At the vdW-DF3-opt1 level, W_Zr in ZrS (space group P4/nmm, #129) (25% W doping) (remark: doubtful: the average over energy may be far from the value at the Fermi level itself, and can even change the other way) shows a DOS within ~0.4 eV of E_F of 0.668 states/eV per atom.
At the HSE06 level, ScBi3O6 (space group P2_1/c, #14) shows a theoretical lowest direct bandgap of 3.486 eV.
According to HSEsol, ordered NaIn0.5Ga0.5Se2 (100) (space group I-4, #82) (16.8 Å thick film) has a theoretical electronic band gap of 2.25 eV.
At the r²SCAN level, Y_Sr in SrCa2Cu2 (space group P4/mbm, #127) (1 out of 6) shows a DOS within ~0.4 eV of E_F of 0.675 states/eV per atom.
According to B1WC, ordered Mg0.5Zn0.25Hg0.25Se0.5Te0.5 (space group Amm2, #38) has a theoretical electronic band gap of 1.71 eV.
According to r²SCAN, TaWGe (space group P-62m, #189) has a mean atomic volume of 15.9 Å³/atom.
According to HSE06, CdHg4ZnS6 (010) (space group Cm, #8) (12.2 Å thick film) has an IP of 6.34 eV.
At the HSE12s level, the (10-10) surface of ScHfP2 (space group R-3m) (10.6 Å film) shows a WF of 4.18 eV.
At the r²SCAN level, AuInSn (space group P4_2/mmc, #131) shows a lattice constant a of 4.683 Å and a lattice parameter c of 6.683 Å.
At the r²SCAN level, Cs2AgCl (001) (space group Cmcm, #63) (14.6 Å thick film) shows an IP of 1.88 eV.
At the MACE-MPA-0+D3(BJ) (machine-learned potential) level, Nb2Mo2O11 (space group R-3m, #166) shows a compression modulus of 52 GPa.
At the PBEsol level, CaY2HfAs4 (space group P2/m, #10) shows a DOS within ~0.4 eV of E_F of 0.172 states/eV per atom.